crystal  space group  method  near-Fermi-level density of states (DOS, window half-width ≈ 0.2 eV) [states/eV per atom]
tetragonal Mo2Si  I4/mcm, No. 140  r2SCAN+rVV10  0.718